Simulation summary

monoclinic RbSc₅S₈ (C2/m, No. 12) by DFT-r2SCAN → mean Rb Bader volume 29.2 Å³, mean Sc Bader volume 10.1 Å³, mean S Bader volume 30.0 Å³
tetragonal BaScSn (P4/nmm, No. 129) by DFT-r2SCAN → mean Ba Bader volume 33.6 Å³, mean Sc Bader volume 15.9 Å³, mean Sn Bader volume 54.0 Å³